crystal, symmetry, system, functional, remark, result
ScO, R-3m, "(11-20) surface, 13.1 Å film", GGA-PBEsol, -, surface energy 1.17 J/m²
Ag2H2F5, Immm, "(100) surface, 3.5 Å film", GGA-PBEsol, -, work function 7.80 eV
Ta9As2Te16, P1, middle pair, r²SCAN+D3(BJ), "doubtful: the cells may differ in a second way, such as a distortion that only some of them made, so their differences needn't come from the stated change", interaction energy of the pair (negative for attraction) 0.183 eV
Sc9ZrAl2, P4/mmm, "neutral Zr-on-Sc antisite (site 3 of 4), 24-atom cell", HSE, -, density of states within about 0.4 eV of the Fermi level 0.923 states/eV per atom
orthorhombic Au1 Y2, "Pnma, orthorhombic", -, HSE, doubtful: it includes the strain energy of another functional's geometry, formation energy -0.72 eV per atom
tetragonal As1 Cu2 Sb1 Sr1, "P4/nmm, tetragonal", -, PBEsol+D3, -, density of states within about 0.4 eV of the Fermi level 0.352 states/eV per atom
ordered Zr0.5Ti0.5I2, -, "neutral Zr-site vacancy (VZr) in a sheet, 36-site supercell", r²SCAN+D3(BJ)-ATM, -, ionization energy 4.45 eV
monoclinic I3 In1 Mn1, "C2/m, monoclinic", "(001) surface, 10.6 Å thick film", optB88-vdW, not the ground state; doubtful: it includes the strain energy of another functional's geometry, surface energy 0.17 J/m²
tetragonal Al2 Ca1 Pd1 Pt1, "P4/nmm, tetragonal", "neutral Al-site vacancy (VAl) (5-fold site), 30-atom cell, chemical potentials of the pure elements", r²SCAN, -, formation energy 1.88 eV
PtGaAl4, I41/amd, "(110) surface, 10.5 Å film", GGA-PBEsol, -, calculated band gap 0.00 eV
triclinic Ni2 Sc1 Zn10, "P-1, triclinic", -, LDA, -, density of states within about 0.4 eV of the Fermi level 0.441 states/eV per atom
monoclinic B1 Ga2 Mn2 Y2, "C2/m, monoclinic", -, TASK, -, density of states within about 0.4 eV of the Fermi level 0.553 states/eV per atom
Hf3Pt2Se10, C2/m, "sheet, 1 layer", HSE06+D3, -, mean distance to the nearest neighbour 2.575 Å; height between the outermost atoms 3.393 Å; lattice constant a 3.717 Å; lattice constant b 31.30 Å
monoclinic Cu1 Ge2 Mn2, "P2/c, monoclinic", "As atom occupying a Ge lattice site (AsGe) (6-fold site), 1 of 12 replaced", BEEF-vdW, -, density of states within about 0.4 eV of the Fermi level 0.584 states/eV per atom; spin polarisation near the Fermi level -9.93 %; net spin moment of the cell 20.69 μB; largest spin moment on one atom 1.961 μB
monoclinic Br2 I6 Nb1 Ta1, "C2, monoclinic", -, rVV10, -, formation energy -0.93 eV per atom
Ga3AlN3As, Cm, -, r²SCAN, -, lattice constant a 22.71 Å; lattice constant b 3.368 Å; lattice constant c 5.805 Å